With DFT-r2SCAN, we obtain for Ba3AsCl3 in Pm-3m a ΔH_f of -2.36 eV per atom. With r²SCAN+D4, we obtain for Fr₂AgSbBr₂Cl₄ in I4/mmm, No. 139 a ΔH_f of -1.49 eV per atom.